Simulation summary

When Ag8 Bi1 In3 (R3m) is calculated with HSE06, the mean atomic volume is 21 Å3/atom.